Simulation summary

* gaseous AsHCl2⁺, doublet, cation of: dichloroarsine: ωB97X-D3(BJ) d(As–H) 1.514 Å, As–Cl interatomic distance (central atom to ligand) 2.063 Å, ∠Cl–As–Cl 110 deg, minimum bond angle θ(Cl–As–H) 107 deg, maximum Cl–As–H valence angle 108 deg
* gaseous AsH2(SMe)⁻, doublet, anion of: (methanethiolato)arsine: ωB97X-D3(BJ) As–H interatomic distance (central atom to ligand) 1.520 Å, d(As–S) 2.832 Å, ∠H–As–H 93 deg, minimum bond angle θ(H–As–S) 85 deg, maximum H–As–S valence angle 90 deg
* gaseous AsH2(NHtBu)⁺, doublet, cation of: (tert-butylamino)arsine: ωB97X-D3(BJ) (remark: the ion is at best metastable) As–H interatomic distance (central atom to ligand) 1.511 Å, d(As–N) 1.826 Å, ∠H–As–H 101 deg, minimum bond angle θ(H–As–N) 96 deg, maximum H–As–N valence angle 99 deg
* gaseous AsH2(OtBu)⁺, doublet, cation of: (tert-butoxy)arsine: ωB97X-D3(BJ) (remark: the ion is at best metastable) As–H interatomic distance (central atom to ligand) 1.504 Å, d(As–O) 1.700 Å, ∠H–As–H 108 deg, minimum bond angle θ(H–As–O) 101 deg, maximum H–As–O valence angle 110 deg